compound; space group; functional; remark; result
HgRhZr₂; P4/mmm; DFT (LDA); doubtful: the cell is unstable against strain in DFT; "c11 141.4 GPa; c12 160.7 GPa; c13 159.1 GPa; c33 175.9 GPa; c44 33.47 GPa"
AlAuTi; F4̄3m; EAM (force field); -; "c11 79.38 GPa; c12 86.87 GPa; c44 -12.34 GPa"
Ti3Pt2Au; P4/mmm; PET-OMat-S (machine-learned potential); doubtful: the cell is unstable against strain in DFT; "c11 172.7 GPa; c12 191.3 GPa; c13 108.0 GPa; c33 295.3 GPa; c44 52.23 GPa"
CsLi₂Sb; Fm3̄m; SevenNet-l3i5 (machine-learned potential); doubtful: the cell is unstable against strain in DFT; "c11 48.10 GPa; c12 12.99 GPa; c44 -39.83 GPa"
RbFeF6; R-3m; MACE-MPA-0 (machine-learned potential); doubtful: it relaxed to a cell whose proportions differ from the given one's by over 8%; "c11 32.90 GPa; c12 37.15 GPa; c13 12.28 GPa; c33 16.04 GPa; c44 14.00 GPa"
CaPbF6; R-3; SevenNet-l3i5 (machine-learned potential); doubtful: the cell is unstable against strain in DFT; "c11 9.64 GPa; c12 79.60 GPa; c13 16.01 GPa; c33 86.40 GPa; c44 -28.10 GPa"
AgK₂O₄P; I4̄2m; DFT-PBEsol; doubtful: the cell is unstable against strain in DFT; "c11 65.98 GPa; c12 48.90 GPa; c13 40.32 GPa; c33 111.2 GPa; c44 -9.37 GPa"
K₂NaO₈Ta; I4̄2m; AM05; -; "c11 88.78 GPa; c12 17.67 GPa; c13 20.87 GPa; c33 38.29 GPa; c44 7.33 GPa"
NbAu2; I4/mmm; PET-OMAD-S (machine-learned potential); doubtful: the cell is unstable against strain in DFT; "c11 182.8 GPa; c12 229.1 GPa; c13 155.4 GPa; c33 291.7 GPa; c44 96.61 GPa"
CaNiSn3; I4mm; MACE-MPA-0 (machine-learned potential); -; "c11 81.98 GPa; c12 39.18 GPa; c13 48.61 GPa; c33 86.30 GPa; c44 -0.72 GPa"
CF₂N₂Sr₂; P3̄m1; optB88-vdW; -; "c11 103.4 GPa; c12 48.44 GPa; c13 56.03 GPa; c33 130.9 GPa; c44 -0.16 GPa"
AlAu₂In; P4/mmm; MACE-MPA-0 (machine-learned potential); doubtful: it relaxed to a cell whose proportions differ from the given one's by over 8%; "c11 92.74 GPa; c12 80.55 GPa; c13 83.45 GPa; c33 98.49 GPa; c44 0.05 GPa"
VNbC; R3m; PET-OMAD-S (machine-learned potential); doubtful: the cell is unstable against strain in DFT; "c11 324.8 GPa; c12 140.0 GPa; c13 138.0 GPa; c33 268.6 GPa; c44 -10.69 GPa"
Ba₂BiO₆Sc; R3̄; DFT-PBEsol; doubtful: the cell is unstable against strain in DFT; "c11 124.6 GPa; c12 201.8 GPa; c13 82.52 GPa; c33 235.2 GPa; c44 26.32 GPa"
Ti2PtPdCu2Al2; P-4m2; SevenNet-0 (machine-learned potential); doubtful: it relaxed to a cell whose proportions differ from the given one's by over 8%; "c11 185.1 GPa; c12 119.7 GPa; c13 152.2 GPa; c33 179.1 GPa; c44 34.49 GPa"
AuMgPd; I4mm; DFT-PBEsol; doubtful: the cell is unstable against strain in DFT; "c11 103.1 GPa; c12 129.9 GPa; c13 121.0 GPa; c33 158.6 GPa; c44 65.28 GPa"
NiAgGaAl; F-43m; SevenNet-l3i5 (machine-learned potential); -; "c11 126.8 GPa; c12 129.0 GPa; c44 30.20 GPa"
Ag₂CaSe₂; I4/mmm; DFT-PBEsol; -; "c11 105.6 GPa; c12 46.90 GPa; c13 40.32 GPa; c33 126.0 GPa; c44 -3.20 GPa"
F₃LiPb; R3m; PET-MAD-S 1.6 (machine-learned potential); -; "c11 99.39 GPa; c12 32.46 GPa; c13 13.61 GPa; c33 76.93 GPa; c44 -0.35 GPa"
Ba2MgO3; P-3m1; SG4; doubtful: the cell is unstable against strain in DFT; "c11 89.20 GPa; c12 93.30 GPa; c13 60.63 GPa; c33 177.6 GPa; c44 45.55 GPa"
AlZn₃; R3̄m; MACE-MPA-0 (machine-learned potential); -; "c11 67.90 GPa; c12 59.85 GPa; c13 57.24 GPa; c33 100.1 GPa; c44 21.01 GPa"
Ti3InN; Pm-3m; DFT-r2SCAN; -; "c11 126.1 GPa; c12 182.4 GPa; c44 26.82 GPa"
As₂Au₂Y; P3̄m1; PET-OMat-S (machine-learned potential); -; "c11 127.8 GPa; c12 76.08 GPa; c13 59.62 GPa; c33 100.7 GPa; c44 -1.67 GPa"
HfS₆V₂; P3̄1m; HSE06+D3(BJ); doubtful: the run may have ended in a false, metastable or unconverged electronic or spin state; "c11 85.21 GPa; c12 93.39 GPa; c13 10.95 GPa; c33 52.88 GPa; c44 -99.62 GPa"
Rh₂RuZn; I4̄m2; SevenNet-0 (machine-learned potential); -; "c11 221.2 GPa; c12 239.4 GPa; c13 191.2 GPa; c33 241.9 GPa; c44 24.50 GPa"
Cu₆SbY; P4/mmm; DFT-PBEsol; doubtful: the cell is unstable against strain in DFT; "c11 102.4 GPa; c12 122.2 GPa; c13 90.97 GPa; c33 156.9 GPa; c44 25.99 GPa"
MnFe2Sn; Fm-3m; DFT-HSE06; "not the ground state; doubtful"; "c11 -210.7 GPa; c12 204.5 GPa; c44 -265.6 GPa"
ILiO₆Sr₂; R3̄; SevenNet-l3i5+D3(BJ) (machine-learned potential); -; "c11 122.0 GPa; c12 96.94 GPa; c13 50.00 GPa; c33 175.2 GPa; c44 37.21 GPa"
Cu₂NaSe₄V; P4̄2m; DFT-PBEsol; -; "c11 59.72 GPa; c12 12.82 GPa; c13 7.00 GPa; c33 31.86 GPa; c44 -1.07 GPa"
AuCl₆Cs₂Cu; I4/mmm; SOGGA11; -; "c11 10.84 GPa; c12 8.88 GPa; c13 3.08 GPa; c33 19.52 GPa; c44 0.13 GPa"
AgRhYZn; F4̄3m; SevenNet-0 (machine-learned potential); -; "c11 90.40 GPa; c12 94.71 GPa; c44 4.41 GPa"
RbNaS; F-43m; DFT-PBEsol; -; "c11 38.53 GPa; c12 12.88 GPa; c44 -1.88 GPa"